Computed values

[HSE06] tetragonal Li2AuCu3 (space group P4/mmm) (remark: doubtful: the cell is unstable against strain in DFT): elastic tensor component C11 = 40.69 GPa, elastic tensor component C12 = 79.09 GPa, elastic tensor component C13 = 54.42 GPa, elastic tensor component C33 = 109.8 GPa, elastic tensor component C44 = 28.26 GPa
[PBEsol] tetragonal Mn2Bi (space group P4/nmm) (remark: not the ground state; doubtful: the run may have ended in a false, metastable or unconverged electronic or spin state): elastic tensor component C11 = 104.2 GPa, elastic tensor component C12 = 55.86 GPa, elastic tensor component C13 = -28.32 GPa, elastic tensor component C33 = -275.2 GPa
[PBEsol] Au2InSn (space group I-4m2) (remark: doubtful: the cell is unstable against strain in DFT): elastic tensor component C11 = 105.7 GPa, elastic tensor component C12 = 96.93 GPa, elastic tensor component C13 = 79.57 GPa, elastic tensor component C33 = 98.57 GPa, elastic tensor component C44 = -20.71 GPa
[PBEsol] trigonal MgSr2Sb2 (space group P-3m1) (remark: doubtful: the cell is unstable against strain in DFT): elastic tensor component C11 = 39.53 GPa, elastic tensor component C12 = 44.04 GPa, elastic tensor component C13 = 17.40 GPa, elastic tensor component C33 = 65.28 GPa, elastic tensor component C44 = 16.95 GPa